Simulation summary

crystal	system	method	closest H(ads)–Ir(surf) contact [Å]
H adatom on Cp-covered Ir(111) (2.5 Cp nm⁻²)	A = 1.61 nm²	rev-vdW-DF2	1.61